Computed values

* the reaction Al(CH3)3* → Al(CH3)2* + CH3* on Ru(10-15) precovered with 2.4 Me-amd per nm², 1.69 nm² cell, Me-amd: N,N'-dimethylacetamidinate: harmonic transition-state theory on r2SCAN+rVV10//rev-vdW-DF2 (remark: the same calculation in rev-vdW-DF2 missed its lab check on clean surfaces' barriers; the barrier may be far too high, as the path may not begin at the reactant's lowest pose; any barrier to entering the layer is left out; may be too fast, as any rise to the separated fragments isn't counted) log10 of the unblocked reaction probability per gas-surface encounter at 300 °C (no blocking by the layer) 0.0
* non-crystalline In–Ga–Zn oxide with [In]:[Ga]:[Zn] = 1:1:2, O atom (bonded to 1 In and 2 Ga at 1.85 to 2.24 Å), defect-free, melt-quenched sample 7: r2SCAN (remark: such values missed their lab check; a learned potential made the glass) C_Q(¹⁷O) 4.36 MHz, electric field gradient asymmetry parameter 0.72
* clean β-Si3N4(0001) surface, surface Si atom (bonded to 3 N, and to Cl of the adsorbate; 0.3 Å below the adsorbate-free surface's top heavy atom; one of 3 alike) beside reacted Si2Cl6 (split into Cl4Si2 (on N and Si) and 2 × Cl (on Si)), coverage = 0.67/nm2: r2SCAN+rVV10 (remark: the surface is metastable, as it has a lower form; other products may be lower) Si-N bond length (min) 1.60 Å, distance from Si to its farthest bonded N neighbor 1.78 Å, bond length between surface Si and adsorbate Cl 2.15 Å
* elementary step Ir(hfac)(CO)2* → Ir(CF3C(O)CC(CF3)O)(CO)2* + H* on NH-precovered Ir(211) (7.7 NH/nm²), 1.82 nm² cell, hfac: hexafluoroacetylacetonate: r2SCAN+rVV10//rev-vdW-DF2 (remark: the same calculation in rev-vdW-DF2 missed its lab check on clean surfaces' barriers; an adsorbed state may be short-lived; it may split as it lands; the barrier may be far too high, as the path may not begin at the reactant's lowest pose) activation energy from the adsorbed reactant 1.33 eV
* zincblende indium phosphide (F-43m, #216), (H_i + Si_In) complex, charge 0, C3v symmetry, local vibrational mode: the 3rd highest of 7, 2-fold degenerate: HSE06 at r2SCAN's lattice harmonic vibrational frequency (64-site supercell, single k-point) 442 cm⁻¹
* an S vacancy with added 2 H near the interface of amorphous HfO2 on monolayer WS2, 1.5 Å into the monolayer WS2 from interface 1: HSE06+D3(BJ) (remark: one site in one model; its depth differs with its charge; this method missed its lab check) (0/-1) charge transition level above the VBM of monolayer WS2 2.00 eV
* clean monoclinic HfO2(-111) surface, one impact of a neutral 25 eV Ar atom, θ = 55°, impact parameters 1.80 Å to Hf at 1.2 Å below the top and 1.58 Å to O at 0.4 Å below the top, T = 0 K: RPBE on r2SCAN geometries (remark: not checked against measurements; one trajectory, not a mean) net energy change of the relaxed slab plus any departed species at rest, relative to the pristine slab and the free projectile 1.18 eV
* m-zirconia, point defect C_O, O sublattice position coordinated by 3 Zr atoms, mean separation 2.09 Å, total spin magnetization 1 μB (charge state +3), 2 μB (charge state +2): r2SCAN + one-dimensional multiphonon theory with HSE06 coupling (remark: it has rearranged away from the named sites; one charge is never the lowest (negative U); the spin is unsure; one vibration describes it poorly; from an extrapolated curve; other routes probably dominate; such values missed their lab check badly, and real capture can be far faster) direct multiphonon electron capture cross-section at 300 K, charge state +3 3.8e-18 cm²
* bilayer of MoSiGeN4 (N-Ge-N-Mo-N-Si-N from the bottom) on WSi2N4 sliding from AbBcBbA BcCaCcB to AbBcBbA CaAbAaC stacking, registry given bottom first, anions in caps, strained to a shared lattice constant a: HSE06-D3(BJ) on r2SCAN+rVV10 geometries (remark: not checked against measurements) change in the vacuum-to-vacuum electric potential difference, top minus bottom -221.1 mV, reversible 2D polarisation P⊥ (half the absolute change in perpendicular dipole moment per unit area) 0.979 pC/m
* Si4O5N2-covered Si(001), N atom (bonded to 3 Si at 1.74 to 1.75 Å; 2.8 Å from the defect's centre; 1.4 Å into the amorphous Si4O5N2 from the interface) at a Si dangling bond (backed by three Si, a centre of the Pb family) with N in place of the Si (charge 0; 0.8 Å into the Si from the interface) in a stack: HSE06 ΔSCF (remark: atoms' shifts narrowly missed their lab check; one small model of the interface) defect-induced shift in the N 1s binding energy of the same atom 0.24 eV
* elementary step Ni(CH2CHCH2)* → Ni* + CH2CHCH2* on the Al-terminated Ni2Al3(10-11) slab: RPBE//rev-vdW-DF2 activation energy from the adsorbed reactant 0.87 eV
* non-crystalline In–Ga–Zn oxide with [In]:[Ga]:[Zn] = 5:1:3, O atom (neighbours Zn at 2.01 Å (which has 4 O), In at 2.09 Å (5 O), Zn at 2.15 Å (5 O), In at 2.15 Å (5 O); 2.88 Å from the defect) at interstitial H (charge -1; as H on metal; nearest metals In at 1.8 Å, In at 1.9 Å, Zn at 2.8 Å, Ga at 2.9 Å and Zn at 3.2 Å): LAK on r2SCAN geometries (remark: such values missed their lab check; a learned potential made the glass; usually not the lowest form at this charge) C_Q(¹⁷O) -2.07 MHz, electric field gradient asymmetry parameter 0.68
* IGZO (P2/m, #10), point defect Mn_Ga, Ga and Zn ordered in rows, charge -1, spin 5/2, about Cs symmetry, nucleus: Zn with 4 O at 1.93 to 2.01 Å, 3.33 Å from the atom with the most spin, mean of 2 alike: HSE06 (remark: the isotropic part lacks core polarization) isotropic hyperfine coupling constant of ⁶⁷Zn 0.97 MHz, axial component (A∥ − A_iso)/2 of the ⁶⁷Zn hyperfine tensor 0.13 MHz
* 4H-silicon carbide, (Ti_Si + Mg_Si) complex, on two quasi-cubic Si lattice sites, total spin moment 1 μB in the -1 charge state and 0 μB in the -2 charge state: HISS (remark: such values missed their lab check) Eem^vert (e⁻ capture, initial q = -1) 1.80 eV, vertical photoionization energy for electron emission from charge state -2 2.76 eV, classical (Franck-Condon) emission energy for radiative hole capture at charge -2 0.92 eV, vertical photoionization energy for hole emission from charge state -1 1.88 eV
* sphalerite zinc selenide, (N_Se + Al_Zn) complex, charge 0, C3v symmetry, local vibrational mode: the highest of 4, shared by the defect's Al and N: RPBE at r2SCAN's lattice harmonic vibrational frequency (64-site supercell, single k-point) 677 cm⁻¹
* TiSi2 (Cmcm), Sn migration by the vacancy mechanism, on Si's site, paired with a vacancy of Si, axes a < c < b: r2SCAN (remark: not checked against measurements; activation energies built on it missed their lab check) activation energy for migration in the [100] direction 0.88 eV, upper limit of the migration energy within the (010) plane 0.89 eV, upper limit on the migration energy for diffusion in all three dimensions 2.38 eV, highest transition-state energy among the impurity hops, referenced to the ground-state impurity–vacancy complex 0.39 eV
* amorphous In-Ga-Zn oxide (In:Ga:Zn = 1:4:1), Ga atom (neighbours O at 1.82, 1.82, 1.88 and 1.91 Å; nearest metal Ga at 2.83 Å; 2.61 Å from the defect) at interstitial H (charge +1; as a hydroxyl; nearest metals Zn at 2.4 Å, Ga at 2.6 Å, In at 2.7 Å, Ga at 2.9 Å and Ga at 3.3 Å): r2SCAN (remark: such values missed their lab check; a learned potential made the glass) ⁷¹Ga quadrupolar coupling constant C_Q -21.5 MHz, electric field gradient asymmetry parameter 0.56
* a CuInP2S6-type monolayer of AgBiP2Se6, relaxed from a polar start, dipole pointing up: PBEsol (remark: not checked against measurements) valence band maximum with respect to the top-surface vacuum level -5.494 eV, conduction-band minimum (CBM) measured from the upper-surface vacuum level -4.085 eV
* θ-alumina (C2/m, #12), (Si_Al + Si_Al) complex, charge -1, spin 1/2, on the Al site with 4 O at a mean 1.77 Å and the Al site with 6 O at a mean 1.93 Å, about Cs symmetry, nucleus: O with 3 Al at 1.77 to 1.82 Å, 3.25 Å from the atom with the most spin: PBEsol on HSE06 geometries (remark: this charge is never the stable one) Fermi contact hyperfine coupling a_iso of ¹⁷O -67.4 MHz, anisotropic part b of the ¹⁷O hyperfine interaction (A∥ = a_iso + 2b) -7.37 MHz, CQ(¹⁷O) 3.36 MHz, ∫(ρ↑ − ρ↓) dV over the atom's Voronoi cell 0.055 electrons
* zirconium disilicide (Cmcm, #63), vacancy-mediated Ni diffusion, on Zr's site, paired with a Zr vacancy, axes c < a < b: RPBE on r2SCAN geometries (remark: not checked against measurements; activation energies built on it missed their lab check) activation energy for migration in the [100] direction 3.57 eV, upper limit of the migration energy within the (010) plane 3.71 eV, upper limit on the migration energy for diffusion in all three dimensions 4.86 eV, highest transition-state energy among the impurity hops, referenced to the ground-state impurity–vacancy complex 1.77 eV
* the reaction Cu(P(CH3)3)Cp(g) + 1/2 HCOOH(g) → Cu(s) + CpH(g) + P(CH3)3(g) + 1/2 CO2(g): optB88-vdW//rev-vdW-DF2 (remark: this method missed its lab check, putting depositions too far uphill) electronic contribution to the reaction energy -0.40 eV, Gibbs free energy of reaction at 200 °C and 1 bar partial pressure of each gas -1.06 eV, Gibbs free energy of reaction at 300 °C and 1 bar partial pressure of each gas -1.18 eV, Gibbs free energy of reaction at 400 °C and 1 bar partial pressure of each gas -1.30 eV
* amorphous indium zinc oxide with an atomic In:Zn ratio of 2:1, O atom (bonded to 3 In and 1 Zn; 3.04 Å from the defect) at an O vacancy holding one H (charge +1; as H on metal; the missing O was bonded to 4 In and 1 Zn; nearest metals Zn at 2.1 Å, In at 2.3 Å, In at 2.3 Å, In at 2.5 Å and In at 2.7 Å): LAK on r2SCAN geometries (remark: such values missed their lab check; a learned potential made the glass; the sign means little, as η is near 1) C_Q(¹⁷O) -0.51 MHz
* sinoite (disilicon dinitride oxide), (V_O + Al_Si) complex, lowest-energy structure taken separately for each charge: HSE06 (remark: not checked against measurements) lowest principal value of the defect elastic dipole, q = -1, Fermi energy at the valence-band maximum (expansion positive) -5.2 eV, middle eigenvalue of the elastic dipole tensor, charge state -1, EF at the valence band maximum (positive for lattice expansion) 1.9 eV, largest principal value of the elastic dipole tensor in charge state -1 with the Fermi level at the VBM (positive for lattice expansion) 5.1 eV
* gaseous InMe(Me-amd), name: (N,N'-dimethylacetamidinato)(methyl)indium: G0W0@ωB97X-D3(BJ)//ωB97X-D3(BJ) (remark: not checked against measurements) EB of occupied level 13 (numbered from the HOMO, degenerate levels grouped) 14.7 eV, EB of occupied level 14 (numbered from the HOMO, degenerate levels grouped) 15.6 eV, EB of occupied level 15 (numbered from the HOMO, degenerate levels grouped) 16.2 eV, EB of occupied level 16 (numbered from the HOMO, degenerate levels grouped) 16.2 eV, EB of occupied level 17 (numbered from the HOMO, degenerate levels grouped) 17.2 eV, EB of occupied level 18 (numbered from the HOMO, degenerate levels grouped) 21.1 eV